Relaxed structures from a DFT study of an adlayer of EtCp on Al-terminated NiAl(100)

They can include metastable forms and reference structures, such as a clean host or a free molecule. Learned potentials proposed many of the starting structures, and made any amorphous part.

A slab (Al72C28H36Ni54), relaxed in rev-vdW-DF2 with the first 72 atoms held:
190
Lattice="12.2214 0 0 0 12.2214 0 0 0 30" pbc="T T F"
Al 2.037 0 6
Al 6.111 0 6
Al 10.184 0 6
Al 0 2.037 6
Al 4.074 2.037 6
Al 8.148 2.037 6
Al 2.037 4.074 6
Al 6.111 4.074 6
Al 10.184 4.074 6
Al 0 6.111 6
Al 4.074 6.111 6
Al 8.148 6.111 6
Al 2.037 8.148 6
Al 6.111 8.148 6
Al 10.184 8.148 6
Al 0 10.184 6
Al 4.074 10.184 6
Al 8.148 10.184 6
Ni 0 0 7.44
Ni 4.074 0 7.44
Ni 8.148 0 7.44
Ni 2.037 2.037 7.44
Ni 6.111 2.037 7.44
Ni 10.184 2.037 7.44
Ni 0 4.074 7.44
Ni 4.074 4.074 7.44
Ni 8.148 4.074 7.44
Ni 2.037 6.111 7.44
Ni 6.111 6.111 7.44
Ni 10.184 6.111 7.44
Ni 0 8.148 7.44
Ni 4.074 8.148 7.44
Ni 8.148 8.148 7.44
Ni 2.037 10.184 7.44
Ni 6.111 10.184 7.44
Ni 10.184 10.184 7.44
Al 2.037 0 8.881
Al 6.111 0 8.881
Al 10.184 0 8.881
Al 0 2.037 8.881
Al 4.074 2.037 8.881
Al 8.148 2.037 8.881
Al 2.037 4.074 8.881
Al 6.111 4.074 8.881
Al 10.184 4.074 8.881
Al 0 6.111 8.881
Al 4.074 6.111 8.881
Al 8.148 6.111 8.881
Al 2.037 8.148 8.881
Al 6.111 8.148 8.881
Al 10.184 8.148 8.881
Al 0 10.184 8.881
Al 4.074 10.184 8.881
Al 8.148 10.184 8.881
Ni 0 0 10.321
Ni 4.074 0 10.321
Ni 8.148 0 10.321
Ni 2.037 2.037 10.321
Ni 6.111 2.037 10.321
Ni 10.184 2.037 10.321
Ni 0 4.074 10.321
Ni 4.074 4.074 10.321
Ni 8.148 4.074 10.321
Ni 2.037 6.111 10.321
Ni 6.111 6.111 10.321
Ni 10.184 6.111 10.321
Ni 0 8.148 10.321
Ni 4.074 8.148 10.321
Ni 8.148 8.148 10.321
Ni 2.037 10.184 10.321
Ni 6.111 10.184 10.321
Ni 10.184 10.184 10.321
Al 2.023 0.007 11.741
Al 6.111 0.001 11.748
Al 4.069 2.049 11.741
Al 8.14 2.025 11.721
Al 6.102 4.074 11.744
Al 4.095 6.115 11.744
Al 2.038 8.158 11.744
Al 0.001 10.181 11.746
Al 10.183 0.003 11.753
Al 0.006 2.042 11.754
Al 2.03 4.065 11.761
Al 10.194 4.081 11.755
Al 8.154 6.126 11.772
Al 12.217 6.12 11.757
Al 6.122 8.146 11.765
Al 10.184 8.132 11.751
Al 4.079 10.176 11.755
Al 8.135 10.167 11.756
Ni 4.052 0.013 13.12
Ni 8.152 4.062 13.116
Ni 2.063 6.122 13.12
Ni 10.163 10.17 13.13
Ni 6.092 2.037 13.177
Ni 10.149 2.046 13.195
Ni 4.059 4.074 13.238
Ni 12.21 4.129 13.216
Ni 6.142 6.07 13.22
Ni 4.046 8.149 13.238
Ni 0.004 8.16 13.188
Ni 2.043 10.19 13.226
Ni 6.11 10.229 13.208
Ni 8.149 12.201 13.222
Ni 12.211 12.185 13.191
Ni 2.082 2.036 13.253
Ni 10.18 6.101 13.263
Ni 8.214 8.134 13.296
Al 8.125 2.038 14.51
Al 12.219 2.035 14.495
Al 6.121 8.147 14.507
Al 6.096 0.029 14.624
Al 10.204 0.017 14.614
Al 4.088 2.027 14.622
Al 6.11 4.047 14.597
Al 2.001 4.096 14.618
Al 10.194 4.057 14.644
Al 4.088 6.111 14.574
Al 0.015 6.157 14.638
Al 2.028 8.152 14.607
Al 10.234 8.16 14.628
Al 4.1 10.198 14.609
Al 8.14 10.197 14.626
Al 12.214 10.179 14.612
Al 2.026 12.212 14.579
Al 8.145 6.065 14.694
C 5.161 0.044 16.446
C 0.967 6.221 16.444
C 11.324 10.227 16.449
C 10.209 11.348 16.439
C 6.881 4.074 16.507
C 1.927 4.982 16.467
C 8.116 5.033 16.478
C 4.142 11.068 16.454
C 4.266 1.315 16.601
C 9.385 4.106 16.553
C 1.907 7.463 16.566
C 8.89 10.578 16.643
C 10.548 8.928 16.702
H 1.412 2.294 16.814
C 7.45 2.732 16.765
C 8.827 2.744 16.75
C 3.267 5.56 16.787
C 2.808 11.703 16.753
C 2.947 0.84 17.011
H 6.856 1.848 17.005
H 9.447 1.873 16.988
C 3.212 6.93 16.979
H 7.484 7.992 17.007
H 4.692 8.49 16.977
C 9.211 9.25 17.043
H 4.112 4.955 17.129
H 1.957 11.118 17.113
H 8.052 11.09 17.131
H 4.662 2.133 17.22
H 1.625 4.259 17.237
H 6.101 4.35 17.237
H 11.036 8.077 17.191
H 1.522 8.281 17.193
H 4.391 10.35 17.248
H 0.294 6.187 17.316
H 12.043 10.39 17.274
H 10.358 12.051 17.28
H 5.846 12.173 17.313
H 8.088 5.69 17.361
H 11.329 3.945 17.522
H 10.647 5.568 17.481
C 1.904 1.715 17.625
C 10.386 4.51 17.645
C 4.303 7.705 17.65
C 8.264 8.323 17.727
H 0.229 0.33 17.785
H 5.149 7.027 17.859
H 8.808 7.417 18.033
H 2.417 2.468 18.247
C 0.824 0.995 18.428
H 6.908 9.781 18.64
H 3.001 9.071 18.76
H 0.133 1.724 18.878
C 7.58 8.963 18.941
C 3.805 8.346 18.954
C 9.874 4.33 19.079
H 1.259 0.389 19.238
H 8.928 4.872 19.242
H 9.686 3.269 19.307
H 6.981 8.213 19.478
H 4.621 8.878 19.461
H 3.412 7.582 19.641
H 8.321 9.374 19.643
H 10.607 4.708 19.809

A slab (Al72C35H45Ni54), relaxed in rev-vdW-DF2 with the first 72 atoms held:
206
Lattice="12.2214 0 0 0 12.2214 0 0 0 30" pbc="T T F"
Al 2.037 0 6
Al 6.111 0 6
Al 10.184 0 6
Al 0 2.037 6
Al 4.074 2.037 6
Al 8.148 2.037 6
Al 2.037 4.074 6
Al 6.111 4.074 6
Al 10.184 4.074 6
Al 0 6.111 6
Al 4.074 6.111 6
Al 8.148 6.111 6
Al 2.037 8.148 6
Al 6.111 8.148 6
Al 10.184 8.148 6
Al 0 10.184 6
Al 4.074 10.184 6
Al 8.148 10.184 6
Ni 0 0 7.44
Ni 4.074 0 7.44
Ni 8.148 0 7.44
Ni 2.037 2.037 7.44
Ni 6.111 2.037 7.44
Ni 10.184 2.037 7.44
Ni 0 4.074 7.44
Ni 4.074 4.074 7.44
Ni 8.148 4.074 7.44
Ni 2.037 6.111 7.44
Ni 6.111 6.111 7.44
Ni 10.184 6.111 7.44
Ni 0 8.148 7.44
Ni 4.074 8.148 7.44
Ni 8.148 8.148 7.44
Ni 2.037 10.184 7.44
Ni 6.111 10.184 7.44
Ni 10.184 10.184 7.44
Al 2.037 0 8.881
Al 6.111 0 8.881
Al 10.184 0 8.881
Al 0 2.037 8.881
Al 4.074 2.037 8.881
Al 8.148 2.037 8.881
Al 2.037 4.074 8.881
Al 6.111 4.074 8.881
Al 10.184 4.074 8.881
Al 0 6.111 8.881
Al 4.074 6.111 8.881
Al 8.148 6.111 8.881
Al 2.037 8.148 8.881
Al 6.111 8.148 8.881
Al 10.184 8.148 8.881
Al 0 10.184 8.881
Al 4.074 10.184 8.881
Al 8.148 10.184 8.881
Ni 0 0 10.321
Ni 4.074 0 10.321
Ni 8.148 0 10.321
Ni 2.037 2.037 10.321
Ni 6.111 2.037 10.321
Ni 10.184 2.037 10.321
Ni 0 4.074 10.321
Ni 4.074 4.074 10.321
Ni 8.148 4.074 10.321
Ni 2.037 6.111 10.321
Ni 6.111 6.111 10.321
Ni 10.184 6.111 10.321
Ni 0 8.148 10.321
Ni 4.074 8.148 10.321
Ni 8.148 8.148 10.321
Ni 2.037 10.184 10.321
Ni 6.111 10.184 10.321
Ni 10.184 10.184 10.321
Al 2.01 0.001 11.73
Al 0.01 2.03 11.738
Al 8.147 2.033 11.742
Al 4.071 2.054 11.748
Al 10.189 4.064 11.742
Al 12.205 6.101 11.732
Al 2.052 8.165 11.738
Al 4.082 10.184 11.744
Al 8.143 10.177 11.749
Al 10.18 12.195 11.736
Al 2.046 4.076 11.751
Al 6.111 4.086 11.752
Al 4.086 6.123 11.76
Al 8.152 6.121 11.758
Al 10.191 8.14 11.76
Al 6.112 8.151 11.751
Al 12.208 10.176 11.758
Al 6.106 12.22 11.757
Ni 4.034 0.016 13.105
Ni 10.21 1.995 13.103
Ni 2.018 6.132 13.106
Ni 8.122 0 13.222
Ni 12.191 0.019 13.249
Ni 6.117 2.036 13.204
Ni 2.019 2.054 13.229
Ni 0.006 4.054 13.186
Ni 4.084 4.103 13.227
Ni 8.162 4.091 13.169
Ni 10.18 6.048 13.24
Ni 6.136 6.124 13.249
Ni 0.054 8.085 13.204
Ni 4.11 8.185 13.239
Ni 8.124 8.155 13.212
Ni 2.051 10.197 13.213
Ni 6.131 10.176 13.215
Ni 10.119 10.176 13.229
Al 2.03 0.003 14.534
Al 10.223 8.101 14.516
Al 12.187 10.152 14.506
Al 6.062 0.027 14.64
Al 10.162 0.008 14.576
Al 4.078 2.052 14.575
Al 8.152 2.052 14.555
Al 12.206 2.053 14.626
Al 10.195 4.022 14.604
Al 2.039 4.104 14.609
Al 6.147 4.056 14.607
Al 0.017 6.072 14.585
Al 4.05 6.14 14.598
Al 6.131 8.14 14.649
Al 2.06 8.156 14.573
Al 4.091 10.237 14.587
Al 8.138 10.248 14.641
Al 8.183 6.061 14.665
H 8.813 8.781 16.081
H 5.839 9.467 16.311
C 8.989 2.103 16.406
C 10.19 3.107 16.421
C 3.138 6.119 16.432
C 5.142 0.065 16.495
C 4.152 1.286 16.479
C 2.03 4.994 16.452
H 5.322 5.125 16.535
C 4.189 11.035 16.509
C 11.456 2.214 16.585
C 2.348 7.438 16.562
C 8.019 9.464 16.576
C 9.595 0.785 16.749
C 6.338 4.734 16.695
C 7.476 5.698 16.717
C 0.727 5.759 16.694
H 7.202 6.768 16.652
C 6.662 8.83 16.7
C 2.822 0.725 16.787
C 2.845 11.568 16.791
C 10.955 0.894 16.983
C 1.012 7.115 16.959
H 0.149 9.064 16.981
H 1.957 1.336 17.057
H 8.207 2.374 17.129
H 12.08 5.265 17.143
H 2.822 8.294 17.058
H 2.014 10.92 17.075
H 0.439 11.85 17.055
H 9.008 12.144 17.082
H 4.424 2.104 17.164
H 0.03 2.629 17.225
H 10.09 3.795 17.275
H 2.208 4.273 17.273
H 3.797 6.006 17.31
H 4.468 10.283 17.265
H 10.19 6.1 17.412
H 11.288 7.807 17.574
C 0.116 8.133 17.586
C 6.064 0.098 17.723
H 6.714 0.988 17.652
H 11.188 11.115 17.677
H 6.742 11.453 17.69
C 11.763 12.055 17.653
C 6.523 3.885 17.824
C 8.277 5.345 17.854
C 8.495 9.615 17.924
H 5.849 3.086 18.128
C 6.448 8.612 18.124
H 4.347 8.304 18.167
H 9.51 9.919 18.185
C 9.506 6.073 18.28
C 7.692 4.243 18.501
H 5.301 6.89 18.546
H 9.237 7.13 18.46
C 5.24 7.982 18.728
C 7.558 9.101 18.827
C 0.564 8.458 19.022
H 1.56 8.928 19.031
C 5.351 0.112 19.082
C 12.167 0.238 19.079
H 0.531 1.169 19.082
H 4.709 0.999 19.201
H 4.711 11.446 19.209
H 10.529 4.462 19.348
H 8.093 3.733 19.377
C 10.212 5.505 19.508
H 12.076 9.152 19.497
H 0.562 11.675 19.543
H 0.619 7.55 19.639
H 11.276 0.397 19.705
H 11.109 6.092 19.75
H 6.083 0.113 19.905
H 7.682 9.069 19.91
C 5.034 8.233 20.221
H 9.553 5.524 20.388
H 4.973 9.309 20.441
H 4.103 7.759 20.565
H 5.858 7.811 20.816

A slab (Al72C35H45Ni54), relaxed in rev-vdW-DF2 with the first 72 atoms held:
206
Lattice="12.2214 0 0 0 12.2214 0 0 0 30" pbc="T T F"
Al 2.037 0 6
Al 6.111 0 6
Al 10.184 0 6
Al 0 2.037 6
Al 4.074 2.037 6
Al 8.148 2.037 6
Al 2.037 4.074 6
Al 6.111 4.074 6
Al 10.184 4.074 6
Al 0 6.111 6
Al 4.074 6.111 6
Al 8.148 6.111 6
Al 2.037 8.148 6
Al 6.111 8.148 6
Al 10.184 8.148 6
Al 0 10.184 6
Al 4.074 10.184 6
Al 8.148 10.184 6
Ni 0 0 7.44
Ni 4.074 0 7.44
Ni 8.148 0 7.44
Ni 2.037 2.037 7.44
Ni 6.111 2.037 7.44
Ni 10.184 2.037 7.44
Ni 0 4.074 7.44
Ni 4.074 4.074 7.44
Ni 8.148 4.074 7.44
Ni 2.037 6.111 7.44
Ni 6.111 6.111 7.44
Ni 10.184 6.111 7.44
Ni 0 8.148 7.44
Ni 4.074 8.148 7.44
Ni 8.148 8.148 7.44
Ni 2.037 10.184 7.44
Ni 6.111 10.184 7.44
Ni 10.184 10.184 7.44
Al 2.037 0 8.881
Al 6.111 0 8.881
Al 10.184 0 8.881
Al 0 2.037 8.881
Al 4.074 2.037 8.881
Al 8.148 2.037 8.881
Al 2.037 4.074 8.881
Al 6.111 4.074 8.881
Al 10.184 4.074 8.881
Al 0 6.111 8.881
Al 4.074 6.111 8.881
Al 8.148 6.111 8.881
Al 2.037 8.148 8.881
Al 6.111 8.148 8.881
Al 10.184 8.148 8.881
Al 0 10.184 8.881
Al 4.074 10.184 8.881
Al 8.148 10.184 8.881
Ni 0 0 10.321
Ni 4.074 0 10.321
Ni 8.148 0 10.321
Ni 2.037 2.037 10.321
Ni 6.111 2.037 10.321
Ni 10.184 2.037 10.321
Ni 0 4.074 10.321
Ni 4.074 4.074 10.321
Ni 8.148 4.074 10.321
Ni 2.037 6.111 10.321
Ni 6.111 6.111 10.321
Ni 10.184 6.111 10.321
Ni 0 8.148 10.321
Ni 4.074 8.148 10.321
Ni 8.148 8.148 10.321
Ni 2.037 10.184 10.321
Ni 6.111 10.184 10.321
Ni 10.184 10.184 10.321
Al 2.008 0.003 11.742
Al 0.015 2.034 11.746
Al 4.076 2.048 11.75
Al 6.114 4.064 11.74
Al 10.194 4.066 11.748
Al 4.079 6.119 11.746
Al 12.198 6.111 11.743
Al 2.026 8.17 11.723
Al 6.112 8.152 11.724
Al 4.085 10.189 11.745
Al 6.118 0.003 11.757
Al 8.158 2.018 11.756
Al 2.044 4.078 11.754
Al 8.156 6.123 11.756
Al 10.195 8.155 11.765
Al 8.15 10.17 11.768
Al 12.197 10.184 11.78
Al 10.178 12.187 11.763
Ni 4.045 0.004 13.113
Ni 10.218 1.993 13.117
Ni 2.021 6.14 13.115
Ni 6.139 2.026 13.202
Ni 2.041 2.062 13.241
Ni 0.019 4.086 13.197
Ni 4.078 4.107 13.221
Ni 8.168 4.087 13.172
Ni 6.126 6.067 13.191
Ni 0.069 8.099 13.217
Ni 8.155 8.141 13.239
Ni 4.014 8.177 13.167
Ni 2.064 10.204 13.23
Ni 6.144 10.224 13.219
Ni 12.185 0.03 13.278
Ni 10.161 6.064 13.268
Ni 10.071 10.194 13.321
Ni 8.134 12.173 13.276
Al 6.049 8.14 14.409
Al 10.248 8.114 14.506
Al 12.196 10.168 14.532
Al 2.037 0.008 14.551
Al 6.089 0.033 14.649
Al 10.159 0.014 14.65
Al 4.1 2.053 14.567
Al 8.162 2.053 14.58
Al 12.22 2.077 14.626
Al 6.146 4.041 14.594
Al 10.199 4.036 14.594
Al 2.052 4.114 14.627
Al 0.022 6.09 14.612
Al 4.065 6.151 14.586
Al 2.056 8.168 14.593
Al 4.124 10.217 14.615
Al 8.13 6.073 14.669
Al 8.072 10.147 14.793
H 8.639 8.528 16.307
C 9.073 2.1 16.395
C 10.219 3.172 16.421
C 3.192 6.14 16.438
C 5.191 0.075 16.491
C 4.215 1.3 16.472
C 2.067 5.029 16.463
H 5.281 5.032 16.544
C 4.231 11.049 16.521
C 2.429 7.464 16.602
C 9.776 0.777 16.668
C 11.506 2.356 16.671
C 6.327 4.722 16.68
C 0.767 5.819 16.688
C 7.392 5.773 16.699
H 7.037 6.816 16.692
C 2.887 0.754 16.782
C 8.177 9.429 16.788
C 2.891 11.595 16.815
H 2.035 1.392 17.022
C 1.09 7.168 16.984
H 0.211 9.11 16.996
C 11.105 1.042 17.065
H 4.494 2.125 17.147
H 2.936 8.313 17.079
H 6.068 8.611 17.11
H 2.033 10.979 17.094
H 9.222 12.175 17.131
H 8.337 2.296 17.191
H 0.119 2.827 17.209
H 10.058 3.886 17.245
H 12.127 5.348 17.177
H 4.55 10.266 17.228
H 2.233 4.321 17.298
H 3.871 6.02 17.3
H 10.111 6.304 17.379
H 11.83 11.295 17.516
H 6.781 1.026 17.589
H 11.373 7.849 17.618
C 0.197 8.186 17.613
C 6.982 9.014 17.555
H 10.13 10.202 17.634
C 6.142 0.133 17.694
H 6.827 11.494 17.659
C 6.602 3.866 17.779
C 8.239 5.451 17.822
C 9.103 9.905 17.833
C 11.901 0.103 17.912
H 0.739 0.374 17.922
H 5.997 3.012 18.077
C 9.415 6.262 18.241
C 7.758 4.293 18.444
H 9.085 7.306 18.391
H 4.384 8.734 18.926
C 7.183 9.22 18.897
C 0.653 8.536 19.039
H 1.632 9.038 19.035
C 5.459 0.166 19.067
H 5.253 7.191 19.095
C 8.507 9.794 19.06
H 4.816 1.053 19.186
H 4.824 11.5 19.218
H 8.214 3.792 19.297
H 10.543 4.75 19.35
C 11.374 0.148 19.359
H 10.319 12.066 19.407
C 10.138 5.765 19.489
H 12.143 9.207 19.515
C 5 8.131 19.612
H 10.976 6.428 19.744
H 0.744 7.634 19.662
H 11.457 1.167 19.766
H 6.208 0.183 19.875
C 6.259 8.885 20.03
H 8.952 10.055 20.022
H 11.965 11.698 20
H 9.459 5.741 20.355
H 4.377 7.881 20.483
H 5.981 9.81 20.567
H 6.82 8.282 20.768

A slab (Al72C35H45Ni54), relaxed in rev-vdW-DF2 with the first 72 atoms held:
206
Lattice="12.2214 0 0 0 12.2214 0 0 0 30" pbc="T T F"
Al 2.037 0 6
Al 6.111 0 6
Al 10.184 0 6
Al 0 2.037 6
Al 4.074 2.037 6
Al 8.148 2.037 6
Al 2.037 4.074 6
Al 6.111 4.074 6
Al 10.184 4.074 6
Al 0 6.111 6
Al 4.074 6.111 6
Al 8.148 6.111 6
Al 2.037 8.148 6
Al 6.111 8.148 6
Al 10.184 8.148 6
Al 0 10.184 6
Al 4.074 10.184 6
Al 8.148 10.184 6
Ni 0 0 7.44
Ni 4.074 0 7.44
Ni 8.148 0 7.44
Ni 2.037 2.037 7.44
Ni 6.111 2.037 7.44
Ni 10.184 2.037 7.44
Ni 0 4.074 7.44
Ni 4.074 4.074 7.44
Ni 8.148 4.074 7.44
Ni 2.037 6.111 7.44
Ni 6.111 6.111 7.44
Ni 10.184 6.111 7.44
Ni 0 8.148 7.44
Ni 4.074 8.148 7.44
Ni 8.148 8.148 7.44
Ni 2.037 10.184 7.44
Ni 6.111 10.184 7.44
Ni 10.184 10.184 7.44
Al 2.037 0 8.881
Al 6.111 0 8.881
Al 10.184 0 8.881
Al 0 2.037 8.881
Al 4.074 2.037 8.881
Al 8.148 2.037 8.881
Al 2.037 4.074 8.881
Al 6.111 4.074 8.881
Al 10.184 4.074 8.881
Al 0 6.111 8.881
Al 4.074 6.111 8.881
Al 8.148 6.111 8.881
Al 2.037 8.148 8.881
Al 6.111 8.148 8.881
Al 10.184 8.148 8.881
Al 0 10.184 8.881
Al 4.074 10.184 8.881
Al 8.148 10.184 8.881
Ni 0 0 10.321
Ni 4.074 0 10.321
Ni 8.148 0 10.321
Ni 2.037 2.037 10.321
Ni 6.111 2.037 10.321
Ni 10.184 2.037 10.321
Ni 0 4.074 10.321
Ni 4.074 4.074 10.321
Ni 8.148 4.074 10.321
Ni 2.037 6.111 10.321
Ni 6.111 6.111 10.321
Ni 10.184 6.111 10.321
Ni 0 8.148 10.321
Ni 4.074 8.148 10.321
Ni 8.148 8.148 10.321
Ni 2.037 10.184 10.321
Ni 6.111 10.184 10.321
Ni 10.184 10.184 10.321
Al 2.008 0.003 11.742
Al 0.014 2.035 11.746
Al 4.076 2.048 11.75
Al 6.114 4.064 11.74
Al 10.195 4.067 11.749
Al 4.08 6.119 11.746
Al 12.199 6.11 11.744
Al 2.026 8.17 11.723
Al 6.112 8.152 11.72
Al 4.084 10.189 11.745
Al 6.117 0.004 11.756
Al 8.158 2.019 11.756
Al 2.044 4.078 11.754
Al 8.157 6.123 11.756
Al 10.196 8.154 11.766
Al 8.149 10.171 11.767
Al 12.198 10.183 11.78
Al 10.179 12.188 11.761
Ni 4.044 0.003 13.113
Ni 10.218 1.994 13.117
Ni 2.022 6.141 13.117
Ni 6.138 2.026 13.202
Ni 2.04 2.062 13.24
Ni 0.02 4.085 13.199
Ni 4.079 4.107 13.22
Ni 8.17 4.088 13.173
Ni 6.128 6.066 13.191
Ni 0.07 8.098 13.218
Ni 8.156 8.142 13.238
Ni 4.015 8.178 13.167
Ni 2.064 10.204 13.231
Ni 6.142 10.223 13.218
Ni 12.185 0.029 13.277
Ni 10.162 6.063 13.27
Ni 10.074 10.194 13.316
Ni 8.133 12.175 13.273
Al 6.051 8.139 14.4
Al 10.249 8.114 14.508
Al 12.196 10.168 14.533
Al 2.036 0.008 14.551
Al 6.086 0.034 14.648
Al 10.158 0.013 14.646
Al 4.099 2.054 14.566
Al 8.162 2.053 14.579
Al 12.22 2.075 14.627
Al 6.147 4.04 14.594
Al 10.2 4.035 14.597
Al 2.053 4.115 14.628
Al 0.024 6.091 14.614
Al 4.066 6.151 14.585
Al 2.058 8.169 14.595
Al 4.123 10.218 14.618
Al 8.132 6.074 14.671
Al 8.075 10.152 14.784
H 8.64 8.542 16.299
C 9.071 2.097 16.394
C 10.221 3.165 16.422
C 3.198 6.14 16.439
C 5.186 0.076 16.491
C 4.208 1.301 16.469
C 2.071 5.031 16.464
H 5.287 5.03 16.544
C 4.229 11.049 16.527
C 2.438 7.465 16.608
C 9.769 0.773 16.667
C 11.506 2.343 16.67
C 6.333 4.721 16.68
C 0.772 5.823 16.688
C 7.395 5.773 16.7
H 7.041 6.817 16.702
C 2.881 0.753 16.78
C 8.15 9.428 16.779
C 2.888 11.594 16.818
H 2.026 1.388 17.021
C 1.098 7.172 16.988
H 6.022 8.62 17.006
H 0.221 9.115 17.003
C 11.098 1.03 17.063
H 4.485 2.125 17.145
H 2.946 8.314 17.085
H 2.03 10.976 17.096
H 9.212 12.168 17.125
H 8.335 2.295 17.189
H 0.118 2.811 17.214
H 10.062 3.877 17.249
H 12.132 5.353 17.179
H 4.547 10.268 17.238
H 2.236 4.323 17.299
H 3.88 6.018 17.301
H 10.114 6.306 17.382
C 6.927 9.006 17.487
H 11.805 11.277 17.508
H 6.787 1.033 17.566
H 11.382 7.854 17.623
C 0.206 8.189 17.618
C 6.143 0.146 17.689
H 10.063 10.193 17.718
H 6.822 11.502 17.663
C 6.609 3.863 17.776
C 8.244 5.449 17.822
C 11.887 0.083 17.907
H 0.728 0.343 17.915
C 9.028 9.894 17.866
H 6.004 3.008 18.073
C 9.417 6.263 18.243
C 7.764 4.29 18.442
H 9.085 7.307 18.392
C 7.063 9.199 18.84
C 0.664 8.537 19.045
H 1.646 9.032 19.04
C 5.469 0.206 19.065
C 8.379 9.768 19.067
H 4.824 1.094 19.17
H 4.839 11.543 19.242
H 8.22 3.788 19.295
C 11.362 0.128 19.355
H 10.545 4.753 19.355
H 10.307 12.047 19.405
C 10.139 5.768 19.493
H 12.159 9.213 19.521
H 5.049 9.18 19.563
H 10.977 6.432 19.748
H 0.748 7.634 19.668
H 11.446 1.147 19.762
H 6.225 0.245 19.866
H 5.968 7.729 19.933
C 6.046 8.831 19.889
H 8.787 10.029 20.044
H 11.953 11.678 19.995
H 9.459 5.744 20.358
C 6.343 9.364 21.289
H 6.414 10.462 21.293
H 7.293 8.964 21.674
H 5.551 9.075 21.994
